formula & space group & case & functional & remark & result \\
\hline
BaPbGa4O8 & Pm & with the lattice vectors of BaPbAl4O8 & DFT (r2SCAN) & doubtful & hole effective mass (harmonic mean over directions) 2.003 m_0 \\
NaNbWO6 & P-421m & - & DD-r2SCANH & - & threshold energy for strong absorption (10 per micrometer) 5.201 eV; reflectance R at λ = 589 nm 13.31 %; optical constant n at 589 nm 2.149; Im(ñ) at 589 nm 0.000; optical constant n at 193 nm 2.425; Im(ñ) at 193 nm 1.319 \\
NbW & Amm2 & -0.8% uniaxial strain along [001] & MACE-MPA-0 (machine-learned potential) & - & E_strain 0.634 meV atom⁻¹; σ_uniaxial (tensile > 0) -1.462 GPa \\
Mo2RhAl & P4/mmm & - & DFT (r2SCAN) & - & elastic constant C13 186.0 GPa; elastic constant C33 281.8 GPa; elastic constant C44 155.1 GPa; ν (Hill average) 0.310; polycrystalline longitudinal sound velocity 6.341 km/s; shear sound speed (polycrystalline) 3.326 km/s \\
Pt3Al4 & R-3m & with the lattice vectors of Rh3Al4 & DFT (r2SCAN) & - & nearest-neighbor distance averaged over all atoms 2.484 Å; d_avg (Pt site to first-shell neighbours) 2.697 Å \\
MoFeGa & Imm2 & spins up-up-down & hybrid DFT (HSE06) & doubtful: it relaxed to a cell whose proportions differ from the given one's by over 8% & net magnetic moment μ 0.23 μB/atom \\
platinum triiodide & P321 & - & mBEEF & - & D(E) averaged from about 0.4 eV below to about 0.4 eV above EF 0.629 states/eV per atom \\
Al2TaC2 & Immm & - & HISS & - & calculated energy gap 0.00 eV \\